First-principles data

[PET-OMAD-S (machine-learned potential)] Nb2Co (I4/mcm, no. 140), +3% biaxial strain in the (110) plane: volume per atom = 15.3 Å³ per atom